Calculated properties

Calculations on the process HOCl + SiH3(GeH3) → HCl + SiH3(OGeH3) in the aqueous phase (undissociated molecules at 1 mol/L in pure water, no explicit solvent) with ωB97M-V/SMD//B3LYP-D4 (remark: checked against only a few measurements) yield a reaction free energy at 25 °C of -342.4 kJ/mol and an electronic energy of reaction of -346.2 kJ/mol.
Calculations on the aqueous reaction H3PO4 + C6H10O3Si2 (SMILES O[Si](O)(O[SiH3])c1ccccc1) → C6H9O6PSi (SMILES O=P(O)(O)O[Si](O)(O)c1ccccc1) + SiH3(OH) (undissociated molecules at 1 mol/L in pure water, no explicit solvent) with DLPNO-CCSD(T)/CBS//B3LYP-D4 plus ωB97M-V/SMD solvation (remark: checked against only a few measurements) yield a reaction free energy at 25 °C of 10.1 kJ/mol.
Calculations on the aqueous reaction HOOCCOOH + W(O)2(OH)(OW(O)2(OH)) → W(O)2(OH)(OC(O)(C(O)(OH))) + W(O)2(OH)2 (undissociated molecules at 1 mol/L in pure water, no explicit solvent) with PBE0-D3(BJ)/SMD//B3LYP-D4 (remark: checked against only a few measurements) yield a reaction free energy at 25 °C of 34.6 kJ/mol.